According to PET-OMat-S (machine-learned potential), Au3Sn6BiSb2 in C2/m (+1.5% uniaxial deformation along [001], cell otherwise fixed) (remark: without LO-TO splitting) has a top zone-centre optical mode of 117 1/cm. At the GGA-PBEsol level, Ra2MgSeO6 in Fm-3m (remark: without LO-TO splitting) shows a top zone-centre optical mode of 617 1/cm. At the GGA-PBEsol level, V2MoO8 in Cmm2 (+1% (001) biaxial strain) (remark: without LO-TO splitting) shows a top zone-centre optical mode of 952 1/cm. At the GGA-PBEsol level, B2NP in Pmc21 (+3.6% (001) biaxial strain) (remark: without LO-TO splitting) shows a top zone-centre optical mode of 886 1/cm. According to r²SCAN, ZrTaSi in I4/mmm (+3% [001]/[100] shear strain) (remark: without LO-TO splitting) has a top zone-centre optical mode of 353 1/cm. At the r²SCAN level, In2MnZnF6 in Fm-3m (+2% (110) biaxial strain) (remark: without LO-TO splitting) shows a top zone-centre optical mode of 460 1/cm. At the PET-OMat-S (machine-learned potential) level, TiNiPd2 in P4/mmm (pressurized to 6 GPa) (remark: without LO-TO splitting) shows a top zone-centre optical mode of 238 1/cm. At the PET-MAD-S 1.6 (machine-learned potential) level, Ti2Rh2Co3Ni in Fmmm (uniaxial strain ∥ [001]: +1.2%) (remark: without LO-TO splitting) shows a top zone-centre optical mode of 292 1/cm. According to GGA-PBEsol, WC-type niobium nitride (uniaxial strain ∥ [11-20]: -2%) (remark: without LO-TO splitting) has a top zone-centre optical mode of 553 1/cm. At the r²SCAN level, L10 manganese aluminum (remark: without LO-TO splitting) shows a top zone-centre optical mode of 326 1/cm. According to SevenNet-0 (machine-learned potential), CsRbO2Cl in Cm (remark: without LO-TO splitting) has a top zone-centre optical mode of 1097 1/cm. According to rVV10, Mo2SeTe3 in Pm (uniaxial strain ∥ [100]: +3%) (remark: without LO-TO splitting) has a top zone-centre optical mode of 290 1/cm. At the r²SCAN+D3(BJ) level, MgVI4 in R-3m (uniaxial strain ∥ [11-20]: +3.6%) (remark: without LO-TO splitting) shows a top zone-centre optical mode of 277 1/cm. At the r²SCAN+D4 level, Ba6Se3TeS2 in C2/m (-3% (001) biaxial strain) (remark: without LO-TO splitting) shows a top zone-centre optical mode of 195 1/cm. At the HSE06 level, AgNi2Cu3 in P6/mmm (remark: without LO-TO splitting) shows a top zone-centre optical mode of 343 1/cm. According to GGA-PBEsol, SnGe in P3m1 (pressurized to 4.5 GPa) (remark: without LO-TO splitting) has a top zone-centre optical mode of 253 1/cm. According to HSE06, Sc2HfAu in P4/mmm (lattice fixed to that of Sc2HfCu) (remark: without LO-TO splitting) has a top zone-centre optical mode of 233 1/cm. At the SevenNet-0+D3(BJ) (machine-learned potential) level, SrCaSn2O6 in Imm2 (remark: without LO-TO splitting) shows a top zone-centre optical mode of 732 1/cm. At the r²SCAN level, BaNi2Cd in R-3m (remark: without LO-TO splitting) shows a top zone-centre optical mode of 224 1/cm. According to GGA-PBEsol, YZrNi4Al2 in P-6m2 (remark: without LO-TO splitting) has a top zone-centre optical mode of 351 1/cm. According to PET-OMat-S (machine-learned potential), Nb3CrMo4 in P4/mmm (on the lattice of Nb3TiMo4) (remark: without LO-TO splitting) has a top zone-centre optical mode of 277 1/cm. According to GGA-PBEsol, ZrTi2CdIn2 in I4/mmm (lattice fixed to that of ZrTi2ZnIn2) (remark: without LO-TO splitting) has a top zone-centre optical mode of 269 1/cm. At the PET-OMat-S (machine-learned potential) level, BaMnCoP2 in I-4m2 (remark: without LO-TO splitting) shows a top zone-centre optical mode of 405 1/cm. According to r²SCAN, KNa2CaH5 in Immm (remark: without LO-TO splitting) has a top zone-centre optical mode of 1455 1/cm. At the r²SCAN level, CsCaSbCl6 in P312 (remark: without LO-TO splitting) shows a top zone-centre optical mode of 258 1/cm. At the GGA-PBEsol level, K2NaIrH6 in Fm-3m (-0.8% (110) biaxial strain) (remark: without LO-TO splitting) shows a top zone-centre optical mode of 2044 1/cm. According to rVV10, VClBr3 in Pmn21 (at 2 GPa) (remark: without LO-TO splitting) has a top zone-centre optical mode of 452 1/cm. According to HSEsol, SrLaO4 in Cm (+2.25% biaxial strain in the (100) plane) (remark: without LO-TO splitting) has a top zone-centre optical mode of 1203 1/cm. According to HISS, Sc2Al3Ge in R-3m (remark: without LO-TO splitting) has a top zone-centre optical mode of 460 1/cm. According to GGA-PBEsol, Mg2Zn3S3Te2 in R3m (uniaxial strain ∥ [1-100]: -1%) (remark: without LO-TO splitting) has a top zone-centre optical mode of 359 1/cm. According to r²SCAN, MgBeZn4Te6 in P3m1 (remark: without LO-TO splitting) has a top zone-centre optical mode of 467 1/cm. At the r²SCAN level, CsKH2Br4 in I422 (remark: doubtful: two programs disagree under PBEsol; without LO-TO splitting) shows a top zone-centre optical mode of 867 1/cm.